* Nb6Cr7 (R-3m, #166): r2SCAN meta-GGA density of states within about 0.4 eV of the Fermi level 0.935 states/eV per atom
* Pd3In (Pm-3m, #221), Pt atom occupying an In lattice site, 25% Pt: HSEsol density of states within about 0.4 eV of the Fermi level 0.603 states/eV per atom